{"formula": "rubidium hexafluorobismuthate (RbBiF6)", "sg": "R-3, no. 148", "xc": "r2SCAN", "remark": "doubtful", "computed largest energy gap near the Fermi level [eV]": 5.405}
{"formula": "As2 Fe1 Rh1 Sr1", "sg": "I-4m2, no. 119", "xc": "r2SCAN", "density of electronic states g(E) within roughly 0.2 eV on either side of the Fermi level [states/eV per atom]": 0.412}
{"formula": "Ba1 P1 Ru1 (100)", "sg": "P4/nmm, no. 129", "case": "thickness t = 4.0 Å", "xc": "r2SCAN", "E_vac − EF [eV]": 3.48}
{"formula": "calcite-type FeBO3", "sg": "R-3c", "case": "Mn substituting for Fe, 1 in 8", "xc": "r2SCAN", "energy of substitution [eV]": -0.92}
{"formula": "Co1 Fe2 Ni3 (010)", "sg": "Cmmm, no. 65", "case": "thickness t = 20.9 Å", "xc": "r2SCAN+rVV10", "density of electronic states g(E) within roughly 0.2 eV on either side of the Fermi level [states/eV per atom]": 0.625, "spin polarization ratio near the Fermi energy [%]": -53.30, "largest local spin magnetic moment μ_spin [Bohr magnetons]": 3.254}
{"formula": "In8PAs3Sb4", "sg": "Pmm2", "xc": "PBEsol", "formation energy from the elements [eV/atom]": -0.11}
{"formula": "Ni2 Se1 Te2 (010)", "sg": "P-1, no. 2", "case": "thickness t = 10.6 Å", "xc": "PET-OMat-S (machine-learned potential)", "surface energy σ [J/m^2]": 0.59}
{"formula": "Mg2In9Bi", "sg": "P4/mmm", "case": "Cd substituting for Mg, 1 in 4", "xc": "vdW-DF2", "density of electronic states g(E) within roughly 0.4 eV on either side of the Fermi level [states/eV per atom]": 0.429}
{"formula": "Cu1 Nb4 Ru1 W2", "sg": "R-3m, no. 166", "case": "neutral Nb vacancy (next to 3 Cu, 1 Ru and 4 W), 32-atom cell, μi = μi(pure element)", "xc": "HSE06", "remark": "doubtful: it includes the strain energy of another functional's geometry", "defect formation enthalpy ΔHf [eV]": 4.00}
{"formula": "Fe1 Pd5 (010)", "sg": "Cmmm, no. 65", "case": "thickness t = 5.7 Å", "xc": "r2SCAN", "E_vac − EF [eV]": 4.82}
{"formula": "Ge1 In2 Te6 (100)", "sg": "C2/c, no. 15", "case": "thickness t = 12.4 Å", "xc": "HSE06", "computed E_gap [eV]": 0.57}
{"formula": "Pb1 Se5 Sn4 (100)", "sg": "C2/m, no. 12", "case": "thickness t = 6.1 Å", "xc": "SG4", "remark": "doubtful: the cells may differ in a second way, such as a distortion that only some of them made, so their differences needn't come from the stated change", "EA [eV]": 4.05}
{"formula": "L12 FePd3", "case": "Bi incorporated on the Pd sublattice, 1-in-24 replacement", "xc": "HSE06", "remark": "doubtful: it includes the strain energy of another functional's geometry", "energy of substitution [eV]": -0.12}
{"formula": "Cu1 Li5 O4 (100)", "sg": "C2/m, no. 12", "case": "thickness t = 6.7 Å", "xc": "HSEsol", "EA [eV]": 4.21}
{"formula": "Ca2 Ge3 Pd6 (10-10)", "sg": "P-62m, no. 189", "case": "thickness t = 6.3 Å", "xc": "HSE06", "density of electronic states g(E) within roughly 0.2 eV on either side of the Fermi level [states/eV per atom]": 0.336}
{"formula": "Fe2NiTe2", "sg": "Ibam", "case": "sheet, 1 layer", "xc": "rVV10", "net magnetization [μB/atom]": 1.02}
{"formula": "zinc-blende aluminum arsenide", "sg": "F-43m, no. 216", "xc": "PBEsol+D3(BJ)", "remark": "doubtful: it includes the strain energy of another functional's geometry", "formation energy from the elements [eV/atom]": -0.36, "expt.": "formation enthalpy -0.6027 eV/atom (zincblende, 300 K)"}
{"formula": "K1 Li1 Mg1 O2", "sg": "C2/m, no. 12", "xc": "rMGGAC", "remark": "doubtful", "hole eff. mass (directional harmonic avg.) [m_0]": 3.025}
{"formula": "C6 Nb4 Ta1 Ti1", "sg": "P1, no. 1", "case": "neutral C vacancy (next to 4 Nb and 2 Ta), 36-atom cell, μi = μi(pure element)", "xc": "PET-OMAD-S (machine-learned potential)", "defect formation enthalpy ΔHf [eV]": 0.13}
{"formula": "Ga4 Pt1 Ru3 (10-10)", "sg": "R-3m, no. 166", "case": "thickness t = 6.1 Å", "xc": "PBEsol", "density of electronic states g(E) within roughly 0.2 eV on either side of the Fermi level [states/eV per atom]": 0.896}
{"formula": "C2 Nb2 Ta1", "sg": "R-3m, no. 166", "xc": "vdW-DF3-opt1", "density of electronic states g(E) within roughly 0.2 eV on either side of the Fermi level [states/eV per atom]": 0.385}
{"formula": "SnSi5", "sg": "P1", "case": "As substituting for Si (site 8 of 10), 1 in 30", "xc": "r2SCAN", "remark": "doubtful", "energy of substitution [eV]": 0.54}
{"formula": "MoAl12", "sg": "Im-3", "case": "W substituting for Mo, 1 in 4", "xc": "vdW-DF2", "remark": "doubtful", "density of electronic states g(E) within roughly 0.4 eV on either side of the Fermi level [states/eV per atom]": 0.325}
{"formula": "Br2 I2 Zr1", "sg": "P-1, no. 2", "case": "vanadium incorporated on the Zr sublattice, 1-in-6 replacement", "xc": "DD-r2SCANH", "computed occupied-unoccupied gap [eV]": 2.148, "total spin moment ms of the cell [Bohr magnetons]": 1, "largest local spin magnetic moment μ_spin [Bohr magnetons]": 1.266}
{"formula": "Ge2 In1 Sr5", "sg": "Fmmm, no. 69", "case": "neutral Ge on the In site, 32-atom cell, μi = μi(pure element)", "xc": "rev-vdW-DF2", "remark": "doubtful: it includes the strain energy of another functional's geometry", "defect formation enthalpy ΔHf [eV]": -0.51}
{"formula": "In1 La2 Mg1 N1", "sg": "P4/mmm, no. 123", "case": "Pb incorporated on the Mg sublattice, 1-in-6 replacement", "xc": "SevenNet-l3i5 (machine-learned potential)", "energy of substitution [eV]": 0.15}
{"formula": "C3 Hf2 V1", "sg": "I4/mmm, no. 139", "xc": "SevenNet-0 (machine-learned potential)", "remark": "without LO-TO splitting", "highest phonon wavenumber at q = 0 (without LO–TO splitting) [cm⁻¹]": 702}
{"formula": "Sn4PtS9Se", "sg": "Cm", "case": "sheet, 2 layers", "xc": "r2SCAN+D3(BJ)", "cleavage energy Ecl [J/m^2]": 0.32}
{"formula": "Ga1 Mg1 Pd1", "case": "(10-10) film, slab thickness of about 8 Å, surface indexed in the ordered cell", "xc": "MS0", "computed E_gap [eV]": 0.00}
{"formula": "Cr1 Mo5 P4 Zr1", "sg": "Amm2, no. 38", "xc": "AM05", "net magnetization [μB/atom]": 0.15}
{"formula": "lead(IV) sulfide (PbS2)", "sg": "Pa-3, no. 205", "case": "Al incorporated on the Pb sublattice, 1-in-16 replacement", "xc": "PET-OMAD-S (machine-learned potential)", "energy of substitution [eV]": -1.44}
{"formula": "CoMnO3", "sg": "R-3", "case": "V substituting for Mn, 1 in 8", "xc": "HSE06", "computed occupied-unoccupied gap [eV]": 2.134, "total spin moment ms of the cell [Bohr magnetons]": 2, "largest local spin magnetic moment μ_spin [Bohr magnetons]": 2.720}